Simulation summary

zinc-blende InSb [F-43m], Mo on In's site / r2SCAN+rVV10 (remark: the spin is unsure) / number of singly occupied orbitals in the +1 charge state 2 / Mo local moment for q = +1 (PAW sphere) 1.88 Bohr magnetons
α-quartz SiO2 [P3221], Zn on Si's site / r2SCAN (remark: the spin is unsure) / number of singly occupied orbitals in the 0 charge state 2 / number of singly occupied orbitals in the -1 charge state 1 / number of singly occupied orbitals in the -2 charge state 0.0
B-Ta2O5, point defect Hf_{Ta} / r2SCAN / number of singly occupied orbitals in the +1 charge state 0.0 / number of singly occupied orbitals in the 0 charge state 1 / number of singly occupied orbitals in the -1 charge state 0.0
ZrO2 [P42/nmc], point defect Co_{i} / r2SCAN (remark: a lower state may be missing) / number of singly occupied orbitals in the +7 charge state 2 / number of singly occupied orbitals in the +6 charge state 1 / number of singly occupied orbitals in the +5 charge state 0.0 / number of singly occupied orbitals in the +3 charge state 0.0 / number of singly occupied orbitals in the +2 charge state 3 / number of singly occupied orbitals in the +1 charge state 2
ordered Ge0.25Si0.75 [P-4m2], point defect W_{Ge}, an ordered alloy / r2SCAN (remark: the spin is unsure) / number of singly occupied orbitals in the 0 charge state 2 / number of singly occupied orbitals in the -1 charge state 1 / W local moment for q = 0 (PAW sphere) 1.51 Bohr magnetons / W local moment for q = -1 (PAW sphere) 0.83 Bohr magnetons
zinc-blende AlP [F-43m], W on Al's site / r2SCAN (remark: the spin is unsure) / number of singly occupied orbitals in the +2 charge state 1 / number of singly occupied orbitals in the +1 charge state 2 / W local moment for q = +2 (PAW sphere) 0.82 Bohr magnetons / W local moment for q = +1 (PAW sphere) 1.54 Bohr magnetons
zincblende Ge0.5Si0.5, point defect Pd_{Ge} / r2SCAN / number of singly occupied orbitals in the 0 charge state 0.0 / number of singly occupied orbitals in the -1 charge state 1 / number of singly occupied orbitals in the -2 charge state 0.0 / Pd local moment for q = -1 (PAW sphere) 0.20 Bohr magnetons
ZnTe [F-43m], Au on Zn's site / r2SCAN+rVV10 / number of singly occupied orbitals in the 0 charge state 1 / number of singly occupied orbitals in the -1 charge state 0.0 / Au local moment for q = 0 (PAW sphere) 0.12 Bohr magnetons